{"formula": "monoclinic Sn4Sr", "sg": "C2/c", "case": "antimony-for-tin substitution (11-fold site), sublattice concentration 1/24", "xc": "HISS", "density of states within about 0.4 eV of the Fermi level [states/eV per atom]": 0.394}
{"formula": "orthorhombic PtCaH4", "sg": "Immm", "xc": "DFT-PBEsol", "remark": "without LO-TO splitting", "highest zone-center phonon [cm-1]": 2107}
{"formula": "YPd4Zn8", "sg": "C2/m", "xc": "DFT (r2SCAN)", "density of states within about 0.4 eV of the Fermi level [states/eV per atom]": 0.420}
{"formula": "Fe2BaH6", "case": "(10-11)-oriented slab, thickness: approx. 9 Å, indexing: ordered cell, substitution: F for outermost H", "xc": "DFT (r2SCAN)", "work function [eV]": 4.1}
{"formula": "LaZnNiGe2", "sg": "I-4m2", "case": "(100) surface, 6.2 Å film", "xc": "vdW-DF2", "remark": "doubtful: it includes the strain energy of another functional's geometry", "surface energy [J/m2]": 0.8}
{"formula": "tetragonal Cs2TeCl4Br2(100) surface", "sg": "I4/mmm", "case": "t_film = 15.1 Å", "xc": "HSEsol", "calculated smallest direct gap [eV]": 3.306}
{"formula": "1T-titanium(IV) selenide", "case": "lead-for-titanium substitution, sublattice concentration 1/9", "xc": "rVV10", "substitution energy [eV]": 3.8}
{"formula": "trigonal CaBaLi2P2", "sg": "P-3m1", "xc": "DFT-PBEsol", "elastic constant C13 [GPa]": 28.70, "elastic constant C33 [GPa]": 72.73, "elastic constant C44 [GPa]": 37.89, "Poisson's ratio (Hill average)": 0.203, "longitudinal speed of sound in a polycrystal [km/s]": 5.391, "transverse speed of sound in a polycrystal [km/s]": 3.289}
{"formula": "orthorhombic Sc3Se2S(001) surface", "sg": "Immm", "case": "t_film = 17.1 Å", "xc": "HISS", "calculated band gap [eV]": 0.0}
{"formula": "LaRhGa", "sg": "P-62m", "case": "(10-10) surface, 12.3 Å film", "xc": "r2SCAN+SOC", "work function [eV]": 2.5}
{"formula": "cubic Ir3Mn(111) surface", "sg": "Pm-3m", "case": "t_film = 6.5 Å", "xc": "PBEsol+DMFT", "largest lasting moment of a d shell in the paramagnet [μB]": 3.635, "largest instantaneous moment of a d shell [μB]": 3.790}
{"formula": "monoclinic CdAuKS2", "sg": "P2/c", "xc": "hybrid DFT (HSE06)", "shortest distance between two atoms [Å]": 2.311}
{"formula": "trigonal Ni4PdCo(11-20) surface", "sg": "P3m1", "case": "t_film = 6.3 Å", "xc": "HSEsol", "remark": "doubtful: it includes the strain energy of another functional's geometry", "surface energy [J/m2]": 1.7}
{"formula": "tetragonal Co2ScBSi(100) surface", "sg": "I4mm", "case": "t_film = 3.6 Å", "xc": "vdW-DF2", "density of states within about 0.2 eV of the Fermi level [states/eV per atom]": 0.564}
{"formula": "tetragonal BaAl2S4 (barium aluminum sulfide)", "sg": "P4/nbm", "measured": "BaAl2S4 (cubic, Pa-3): band gap = 4.1 eV", "xc": "r2SCAN0", "calculated band gap [eV]": 5.9}
{"formula": "tetragonal GeTe2 (germanium ditelluride)", "sg": "I-42d", "case": "(110)-oriented surface, t_film = 12.4 Å", "xc": "DFT-PBEsol", "remark": "doubtful: the gap is so narrow that the bands may be crossed or inverted", "calculated smallest direct gap [eV]": 0.381}
{"formula": "Nb6MoCr", "sg": "I4/mmm", "case": "Cu substituting for Cr, 1 in 4", "xc": "r2SCAN+rVV10", "substitution energy [eV]": -0.2}
{"formula": "orthorhombic CdMg2S3(010) surface", "sg": "Fdd2", "case": "t_film = 6.0 Å", "xc": "hybrid DFT (HSE06)", "calculated band gap [eV]": 3.6}
{"formula": "triclinic BiLa6As3Te2", "sg": "P-1", "case": "lutetium-for-lanthanum substitution (next to 3 As, 2 Bi and 1 Te), sublattice concentration 1/18", "xc": "hybrid DFT (HSE06)", "substitution energy [eV]": 0.8}
{"formula": "monoclinic In4NPAs2", "sg": "Pm", "case": "antimony-for-phosphorus substitution, sublattice concentration 1/4", "xc": "hybrid DFT (HSE06)", "calculated gap between filled and empty levels [eV]": 0.071}
{"formula": "tetragonal CuIrSc2", "sg": "P4/mmm", "case": "neutral scandium vacancy, 32-atom supercell, elemental reference states", "xc": "DFT-PBEsol", "formation energy [eV]": 3.3}
{"formula": "Zr4BN3", "sg": "Pm-3m", "case": "neutral B vacancy, 32-atom cell", "xc": "hybrid DFT (HSE06)", "density of states within about 0.4 eV of the Fermi level [states/eV per atom]": 0.260}
{"formula": "tetragonal MnZr5Sb2(100) surface", "sg": "I4/mcm", "case": "t_film = 11.0 Å", "xc": "PBEsol+DMFT", "largest lasting moment of a d shell in the paramagnet [μB]": 0.551, "largest instantaneous moment of a d shell [μB]": 2.048, "mass enhancement of the quasiparticles": 1.191}
{"formula": "rhombohedral BiYMg2O6", "sg": "R3", "case": "tin-for-bismuth substitution, sublattice concentration 1/4", "xc": "DFT (r2SCAN)", "calculated widest gap near the Fermi level [eV]": 2.259, "calculated gap between filled and empty levels [eV]": 0.000}